Calculated properties

Crystal	Symmetry	Case	Method	Remark	Result
Si(111), with one H on each top Si atom	-	etch step (*Si)3SiH + I(g) → (*Si)3Si• + HI(g) (I• taking H), 1.15 nm² cell	transition-state theory on HSE06-D3(BJ)//r²SCAN+rVV10 with a ωB97M-V cluster correction	r2SCAN+rVV10 missed its lab check on barriers; semilocal DFT tends to lower or remove radicals' barriers; the products lie above the transition state; the saddle may be that of another motion	log10 k (k in s⁻¹, reaction from the adsorbed state, 25 °C) 8.4; log10 k (k in s⁻¹, reaction from the adsorbed state, 250 °C) 10.9; log10 k (k in s⁻¹, reaction from the adsorbed state, 600 °C) 12.3
SiO₂ on polar 4H-SiC surfaces	-	added C atom (bonded to 1 O at 1.21 Å and 2 Si at 1.91 Å; 2.2 Å into the amorphous SiO2 from the interface at the C face (000-1) of 4H-SiC) at interstitial C (charge 0; 2.2 Å into the amorphous SiO2 from the interface at the C face (000-1) of 4H-SiC) in a stack	HSE06 hybrid DFT	one small model of the interface; atoms move off their sites	ground-state intrinsic atomic orbital charge q_IAO of C -0.16 e
low-density amorphous InGaZnO₄ (4.75 g/cm³)	-	O atom (bonded to 2 In and 1 Ga; 3.94 Å from the defect) at interstitial H (charge -1; as a hydroxyl; nearest metals Zn at 2.5 Å, In at 2.8 Å, Ga at 2.9 Å, In at 2.9 Å and Ga at 3.5 Å)	LAK on r²SCAN geometries	such values missed their lab check; a learned potential made the glass; it may ionize in a larger cell; metals trap two of the electrons, and in HSE06 such forms are almost never as stable as charge +1; includes a lasting rearrangement of the glass	oxygen-17 quadrupolar coupling C_Q 5.76 MHz
β-Si3N4	P63/m	interstitial H next to interstitial H, charge 0, atom: Si with 4 N at 1.73 to 1.74 Å, 3.7 Å from the defect	r²SCAN ΔSCF	such values missed their lab check; the frozen core may make Si's shifts 10 to 20% too large	Si 2p core-level binding energy shift from the defect-free crystal 0.01 eV; initial-state Si 2p binding-energy shift with respect to the pristine crystal 0.02 eV; final-state contribution to the Si 2p core-level shift relative to the perfect crystal -0.01 eV
amorphous In-Ga-Zn oxide (In:Ga:Zn = 1:1:2)	-	12 non-hydroxyl O atoms (those within 4 Å of the defect) at interstitial H (charge +1; as a hydroxyl; nearest metals Ga at 2.5 Å, Zn at 2.6 Å, Zn at 2.6 Å, Ga at 2.7 Å and In at 2.7 Å)	r2SCAN meta-GGA	not checked against measurements; a learned potential made the glass; without the cell's charged background, about 0.2 eV higher per unit of positive charge	mean initial-state O 1s core-level shift (CLS) in binding energy vs. the same atoms without the defect 0.11 eV
Ru (0001), bare	-	reaction Ru(cymene)(chd) → Ru(cymene)* + chd* (Ru(cymene)(chd) = (1,3-cyclohexadiene)(p-cymene)ruthenium) at a full inhibitor layer of acetic acid (bound by AcOH → C2H3O2* + ½ H2; 7.6 per nm²), lateral cell area: 1.57 nm²	r²SCAN+rVV10	not checked against measurements; a surface atom is drawn up, over an unknown barrier; from a constrained structure, not a true saddle; the inhibitors move aside, over an unknown barrier	ETS relative to the separated reactants 6.63 eV; activation barrier relative to the adsorbed state 7.21 eV; ΔETS = ETS(with inhibitor) − ETS(without inhibitor), best site on each surface 9.44 eV
the reaction CH2NH* → CH2* + NH* on Cu(111)	-	-	r²SCAN+rVV10//rev-vdW-DF2	the same calculation in rev-vdW-DF2 missed its lab check	forward barrier Ea,fwd, referenced to the adsorbed reactant 1.30 eV; ETS − E(gas-phase reactant) 0.38 eV
(CH₃)₃CN(ads) → CH₃C(CH₂)(CH₃)N(ads) + H(ads) on ε-TaN(101̄1) (N termination)	-	-	r²SCAN+rVV10//rev-vdW-DF2	the same calculation in rev-vdW-DF2 missed its lab check	forward barrier Ea,fwd, referenced to the adsorbed reactant 1.16 eV
amorphous SiO₂ with 4.1 OH/nm²	-	band of the C-H stretch of CH2 bonded to C and N (the higher in wavenumber of 2 such; one mode per cell) at the reacting site before the step O-H* + O-Hf(NEtMe)3* → (O)2Hf(NEtMe)2* + HNEtMe (earlier: Hf(NEtMe)4 binds at O-H and loses NEtMe as HNEtMe), lateral cell size 1.5 nm²	rev-vdW-DF2	one small patch, and a learned potential made the glass	mean internuclear distance r of the bonds taking part in the stretch 1.108 angstrom
the reaction SiHBr2* → SiHBr* + Br* on Si-terminated tetragonal MoSi2(112)	-	-	harmonic transition-state theory on optB88-vdW//rev-vdW-DF2	the same calculation in rev-vdW-DF2 missed its lab check on barriers; the saddle is mainly another motion than the bond's breaking	decadic logarithm of the forward rate coefficient in s⁻¹ at 200 °C 9.5; decadic logarithm of the forward rate coefficient in s⁻¹ at 300 °C 10.0; decadic logarithm of the forward rate coefficient in s⁻¹ at 400 °C 10.3; log₁₀(k_−1/s⁻¹), reverse step, per site with θ = 1 for each reacting adsorbate, T = 300 °C 6.7
the reaction HCOOH* → HCOO* + H* on Mo(110) precovered with 7.1 F per nm²	-	1.12 nm² cell	RPBE//rev-vdW-DF2	not checked against measurements; the layer rearranges into a higher form than its reference, and a lower one may exist	ΔE of reaction with adsorbates at infinite separation -0.74 eV
gaseous YI3	-	-	PBE0-D3(BJ)	-	dipole moment 0.01 D; HOMO level -7.73 eV; calculated H-L gap 4.80 eV; E_ZPE 4.4 kJ/mol; standard molar entropy S°_m(298 K) 389 J/(mol K); harmonic wavenumber of the most intense infrared absorption 245 cm-1